Calculations on the dissociation of adsorbed MoP(PF3)4 into adsorbed Mo(PF3)4 and P on Mo/N-terminated β-Mo2N(001) with rev-vdW-DF2 (remark: this method puts whole depositions too far uphill; a pose with a barely broken bond is lower) yield an energy of reaction with all species adsorbed separately of -1.05 eV.